Computed values

TeSeO4 [C2] by PBEsol+D3(BJ) -> electron effective mass 0.44 m_e
Hf5Ga3 [P6_3/mcm] by optB86b-vdW -> density of states N(E) averaged over approximately EF ± 0.4 eV 0.753 states/eV per atom
As4Se2S3 [C2/c] by rev-vdW-DF2 -> photon energy at which the absorption coefficient reaches 10 μm⁻¹ 1.435 eV, 589 nm reflectivity 41.39 %, index of refraction n for 589 nm light 3.941, index of refraction n for 193 nm light 1.593, imaginary part of the refractive index at 193 nm 1.870
Ti4AlSn [P-6m2] by DFT (PBEsol) -> formation energy from the elements -0.35 eV/atom
LaCo2Ga2 [P4/nmm] by PET-OMat-S (machine-learned potential) -> single-crystal elastic constant C44 24.10 GPa, Hill-averaged Poisson ratio 0.392, polycrystalline longitudinal sound velocity 4.165 km/s, transverse wave speed cT in a polycrystalline solid 1.756 km/s, θD from the mean sound velocity 228.2 K
KIrSe2 [R-3m] by r2SCAN meta-GGA -> electron effective mass 0.34 m_e
C12H28NiP2Se4 [P21/c], at 1.5 GPa by HSE06 hybrid DFT -> electron effective mass 2.18 m_e
Na2AlGaTe4 [Pc] by HSE06 hybrid DFT -> atomic volume 34.1 Å3/atom